Simulation summary

When La2Ni2Br [P-6m2] is calculated with a learned potential, on slabs that it relaxed and DFT didn't, the area-weighted surface energy of the Wulff shape (MLIP-relaxed slabs, no DFT relaxation) is 0.85 J m-2, the surface area share of the dominant form in the equilibrium morphology (slabs relaxed by ML potential, not DFT) is 37 %, the equilibrium morphology flatness from MLFF-optimised slabs without DFT re-optimisation is 1.91, the Wulff shape elongation (MLIP-relaxed slabs, no DFT relaxation) is 1 and the sphericity of the equilibrium crystal shape from slabs relaxed with a machine-learning potential rather than DFT is 0.90.